Simulation summary

At the DFT-PBE level, HgMnS2 (Cm) (-2.4% biaxial strain in the (001) plane) shows a highest spin magnetic moment among all atomic sites of 4.109 μB, a total energy per atom referenced to zero strain of 7.052 meV per atom and an avg. in-plane stress (+ = tension) of -1.883 GPa.
According to HSE06@PBE, Cd3S2Se (P3m1, no. 156) has a calculated band gap of 1.47 eV.
At the DFT-r2SCAN level, SrVAs2 (P21/c, no. 14) shows an atomic volume of 27.5 Å^3/atom.
At the DFT-r2SCAN level, Na2Hf3Cl8 (R3m) (on the lattice of Na2Ti3Cl8) (remark: doubtful) shows a conduction-band effective mass of 1.32 m₀.
According to DFT (LDA), GaP (R-3m, no. 166) (at 12 GPa) has a static dielectric constant of 12.6. When GaP (zincblende, F-43m) at ambient pressure is measured, the static permittivity is 11 (300 K).
At the PBE0@PBE level, WO3 (Cmcm, no. 63) (+3.6% [001] uniaxial strain, lateral dimensions fixed) shows a calculated direct band gap of 3.429 eV. When unstrained WO3 (P21/c) is measured, the smallest direct gap is 3.5 eV (direct optical gap, photoelectrochemical).
According to DFT-HSE06, WMo3S8 (Pmm2, no. 25) has a calculated band gap of 1.47 eV.
According to LDA (VWN), rock-salt ZnO (Fm-3m, no. 225) has a calculated direct band gap of 2.112 eV. As measured, ZnO (wurtzite, P63mc) has a band gap of 3.2 eV.
According to DFT-r2SCAN, TlSe-type InGaSe2 has a calculated band gap of 0.00 eV.
At the DFT-r2SCAN level, Dy2IrNi (Fm-3m, no. 225) (ε_[001] = +1.5%, uniaxial) shows a net spin moment of 2.44 Bohr magnetons per atom.
According to SevenNet-0 (machine-learned potential), KYF4 (R-3m, no. 166) has a C44 of 25.09 GPa, a Poisson's ratio νH in the Hill approximation of 0.280, a longitudinal acoustic velocity (polycrystalline average) of 5.019 km s⁻¹, a vt (polycrystal) of 2.776 km s⁻¹ and a Debye characteristic temperature from elastic data of 362.0 K.
According to DFT-PBEsol, Ag2AuSn (P3m1, no. 156) has a density of states N(E) averaged over approximately EF ± 0.2 eV of 0.303 states/eV per atom and a mean Fermi speed of 11.08 10⁵ m/s.
According to DFT-PBEsol, AgAl (R-3m, no. 166) (ε_[1-100] = -1%, uniaxial) has an atomic volume of 16.2 Å^3/atom.
According to DFT-PBEsol, GaAlN2 (P3m1, no. 156) has a calculated direct band gap of 2.729 eV.
According to PBE0@PBE, SiO2 (P6422) (-3.6% biaxial strain in the (11-20) plane, other dimensions held) has a calculated band gap of 8.44 eV. As measured, unstrained SiO2 (amorphous, fused silica) has a band gap of 9.0 eV (298 K).
At the DFT-PBEsol level, WTa2 (P-3m1) shows a calculated band gap of 0.00 eV.
At the PET-OMat-S (machine-learned potential) level, AlB2P3 (P3m1) (remark: doubtful: it includes the strain energy of another functional's geometry) shows a heat of formation of 0.07 eV atom⁻¹.
According to GFN1-xTB (tight binding), SiGe (P21/m) (-1% biaxial strain in the (001) plane) has an atomic volume of 22.8 Å^3/atom.
According to DFT-PBE, MnFe5Co (Cm, no. 8) (biaxially strained by +0.5% in the (100) plane) has a net spin moment of 2.15 Bohr magnetons per atom.
At the DFT (LDA) level, Ga2AlSbAs2 (Cm) (-1% biaxial strain in the (001) plane) shows a calculated direct band gap of 0.646 eV.
At the HSE06@PBE level, GaAl2BP4 (Cm, no. 8) shows a calculated direct band gap of 1.439 eV.
According to DFT (LDA), Y2In5N7 (R-3m, no. 166) (remark: doubtful) has a hole effective mass mh* harmonically averaged over directions of 0.416 m₀.
At the PET-OMat-S (machine-learned potential) level, monoclinic WP2 (biaxially strained by -1.5% in the (001) plane) shows a total energy per atom referenced to zero strain of 6.205 meV per atom and an avg. in-plane stress (+ = tension) of -4.397 GPa.
At the PBE0@PBE level, TaNbO5 (I4mm, no. 107) shows a calculated direct band gap of 3.833 eV.
According to DFT-PBEsol, a sheet of NbSe2 has a lowest zone-center optical phonon frequency (negative if imaginary) of 129.6 cm⁻¹.
At the DFT-PBE level, InGaAsBi (Pmm2, no. 25) (biaxially strained by +2.4% in the (100) plane) shows a calculated band gap of 0.00 eV.
At the DFT-HSE06 level, a sheet of CoBr2 shows a net spin moment of 1.00 Bohr magnetons per atom.
According to SCAN, ZnGa2S4 (I-4, no. 82) (keeping the ZnGa2Se4 lattice) (remark: doubtful) has a hole effective mass mh* harmonically averaged over directions of 0.560 m₀.
At the DFT-r2SCAN level, Li2RhIn (F-43m, no. 216) shows a calculated band gap of 0.00 eV.
At the DFT-PBE level, Cu2Te (Imm2, no. 44) shows a heat of formation of 0.10 eV atom⁻¹. Experimentally, Cu2Te (phase not stated) has a formation enthalpy of -10 kcal/mol (298 K).
At the DFT-PBEsol level, Ga3AlP4 (P-4m2, no. 115) (remark: without LO-TO splitting) shows a highest phonon wavenumber at q = 0 (without LO–TO splitting) of 451 cm⁻¹.
At the SevenNet-0 (machine-learned potential) level, Sr2SbTaO6 (I4/m, no. 87) (remark: without LO-TO splitting) shows a highest phonon wavenumber at q = 0 (without LO–TO splitting) of 719 cm⁻¹.